compound, space group, case, functional, result
S2 Se4 Ta1 Ti2, "Cm, No. 8", constrained to the TaSn₂S₂Se₄ lattice, PBEsol+SOC, density of states within about 0.2 eV of the Fermi energy 0.695 states/eV per atom; maximum local spin moment 0.350 μ_B; largest orbital moment magnitude on any atom 0.042 μ_B
ZnHg2SSe2, P3m1, -, HSE12s, density of states within about 0.2 eV of the Fermi energy 0.283 states/eV per atom
Co1 Cu1 S2 Y4, "Amm2, No. 38", ε_biax = +1.5% in the (001) plane, PBEsol, density of states within about 0.2 eV of the Fermi energy 0.617 states/eV per atom; energy difference ΔE with respect to the unstrained lattice 5.082 meV per atom; avg. in-plane stress (+ = tension) 2.701 GPa
Al2 Cu3 Nb2 Rh1, "P3m1, No. 156", -, r2SCAN, density of states within about 0.2 eV of the Fermi energy 0.441 states/eV per atom